Simulation summary

crystal & system & method & remark & result \\
\hline
missing O atom near the interface of amorphous La$_{2}$O$_{3}$ with amorphous SiO$_{2}$ & distance to interface 2 = 4.6 Å, in a-SiO$_{2}$, Si coordination number 2 & TASK & one site in one model; a metastable level in HSE06; the same calculation in HSE06 missed its lab check & transition level above valence band of amorphous La2O3 (0/-1) 4.51 eV; transition level above valence band of amorphous La2O3 (-1/-2) 4.21 eV \\
missing O atom near the interface of amorphous La$_{2}$O$_{3}$ with amorphous HfO$_{2}$ & interface 1, depth 1.3 Å into a-HfO$_{2}$, CN(Hf) = 3, CN(La) = 1 & HISS & one site in one model; the glass itself may hold the carrier; not converged with the cell's size; the same calculation in HSE06 missed its lab check & transition level above valence band of amorphous La2O3 (0/-2) 4.77 eV \\